Within r2SCAN ΔSCF on HSE06 geometries, the mean line of the regular Ge atoms inside the Ge in a stack of GeO2 on (001)-oriented Ge (remark: one small model of the interface) is found to have a difference of the Ge 2p binding energy from that of gaseous GeH4 (the solid's counted from the valence band maximum of Ge, and the gas's from the vacuum level) of -7.45 eV.